## O at the Σ5 (210)[001] symmetric tilt grain boundary in fcc Al, interstitial, 5.61 solute atoms per nm²
r2SCAN + Landauer transport results
remark: this method missed its lab check on pure metals' clean boundaries; the solute changed the boundary's structure; may not be converged
increase in resistance-area product over the clean boundary: 0.306 fΩ m²
RA: 0.743 fΩ m²
mean electron reflection probability: 51.2 %
Landauer conductance per unit area: 0.6891 ×10¹⁵ S/m²